Simulation summary

crystal & symmetry & case & method & remark & result \\
\hline
a-In–Ga–Zn–O with cation ratio In:Ga:Zn = 2:1:1 & - & Ga atom (neighbours O at 1.83, 1.85, 1.87 and 1.88 Å; nearest metal In at 2.95 Å), defect-free, quenched sample 3 & r2SCAN ΔSCF & not checked against measurements; a learned potential made the glass & Ga 2p BE shift vs. mean Ga BE of the defect-free film 0.42 eV \\
wurtzite GaN with Sc on 33.3% of the cation sites & - & (0001) film at -1% biaxial strain, one quasi-random Ga32Sc16N48 cell & PBEsol & not checked against measurements & lattice parameter a 3.266 Å; c-axis lattice parameter 5.247 Å \\
B19 MoIr & Pmma & r2SCAN structure, axes b < a < c & HSE06 & - & Sharvin conductance per unit area through the (001) plane 0.867 ×10¹⁵ S/m²; Sharvin conductance per unit area through the (100) plane 1.08 ×10¹⁵ S/m²; Sharvin conductance per unit area through the (010) plane 1.12 ×10¹⁵ S/m²; Sharvin conductance per unit area through the (110) plane 1.16 ×10¹⁵ S/m²; Sharvin conductance per unit area through the (101) plane 1.02 ×10¹⁵ S/m²; Sharvin conductance per unit area through the (011) plane 1.09 ×10¹⁵ S/m² \\
Sr2Rh5B4 & Fmmm & r2SCAN structure, axes a < b < c & r²SCAN & - & product of bulk resistivity and electron mean free path for current along a, with constant mean free path 17.9 ×10⁻¹⁶ Ω m²; product of bulk resistivity and electron mean free path for current along b, with constant mean free path 20.4 ×10⁻¹⁶ Ω m²; product of bulk resistivity and electron mean free path for current along c, with constant mean free path 19.7 ×10⁻¹⁶ Ω m²; ρ×λ figure of merit (constant mean free path, from the isotropic average of the conductivity tensor) 19.3 ×10⁻¹⁶ Ω m² \\
TaC & Fm-3m & Ru on Ta's site, rich limits set by the pure elements or spontaneous vacancies, ignoring other compounds & r²SCAN & not checked against measurements & defect formation energy of dissolved Ru, Ta-rich chemical potentials, bulk Ru reference 2.30 eV; defect formation energy of dissolved Ru, C-rich chemical potentials, bulk Ru reference 1.67 eV \\
Si–O bond cleavage in Si(OH)$_2$F-OSiH$_3$ (a cluster model of SiO$_2$) by NH$_2$O⁻ in aqueous solution & - & 3 further explicit waters, etchant at 1 mol/L, associative path & PBE0-D3(BJ)/SMD//B3LYP-D4 & this method missed its lab check & Gibbs free energy barrier at 25 °C (largest rise from the reactants or any preceding minimum) 69.7 kJ mol⁻¹; log10 of the pseudo-first-order Eyring rate constant per bond in s⁻¹ at 25 °C and 1 mol/L etchant 0.6 \\
Al-terminated RuAl(100) slab with adsorbed cyclo[CH$_2$CH$_2$CHCHCH] & - & - & r2SCAN+rVV10//rev-vdW-DF2 & the same calculation in rev-vdW-DF2 missed its lab check & formation energy relative to CH$_4$(g) and H$_2$(g) 4.91 eV \\
H atom loss from gas-phase CHF$_2$CF$_2$⁻ to give C$_2$F$_4$⁻ & - & parent molecule: 1,1,2,2-tetrafluoroethyl radical & ωB97M-V//ωB97X-D3(BJ) & not checked against measurements & E$_{diss}$ at 0 K 3.77 eV \\
Si0.5Ge0.5(100)-(2×1), with one H on each dimer atom, after adsorbing 1.6 O per nm² & - & 1.23 nm² cell & RPBE//r2SCAN+rVV10 & a rebuilt layer, which a real surface needn't reach; one random arrangement of the alloy; r2SCAN+rVV10 missed its lab check on level shifts & shift of the vacuum level from the unmodified surface, relative to the potential deep in the slab 0.05 eV \\
perovskite SrTiO$_3$ with 1 substitutional Mg_Ti and 1 V_O in 4 formula units & - & lowest arrangement found, stress-free, space group Pm, pseudocubic axes a ≤ b ≤ c & LDA & not checked against measurements & lattice parameter a 3.852 Å; unit cell parameter b 3.877 Å; c-axis lattice constant 3.890 Å; V/f.u. 58.10 Å3; average cation–anion–cation bond angle between linked octahedra 167.4 °; largest deviation of α, β or γ from 90° 0.3 ° \\
crystalline Ga(acac)3 & - & molecular crystal, space group P21/c, 4 formula units per primitive cell, hypothetical packing copied from the Al analogue & rev-vdW-DF2 & this method missed its lab check on differences between like compounds; this functional's sublimation energies depend on the pseudopotentials & electronic sublimation energy (no vibrational corrections) 143.0 kJ mol⁻¹; heat of sublimation at 298 K 137.9 kJ mol⁻¹; cohesive energy of the crystal relative to unrelaxed molecules 151.7 kJ mol⁻¹; intramolecular energy change on going from the crystal conformation to the relaxed gas-phase conformation -8.7 kJ mol⁻¹ \\
gas-phase reaction AlCl3(CO) → AlCl3 + CO & - & - & a collision-limit estimate on ωB97M-V//PBE0-D3(BJ) & not checked against measurements; at the collision or kT/h limit & upper bound on log10(k∞/s⁻¹) at 400 °C 13.1 \\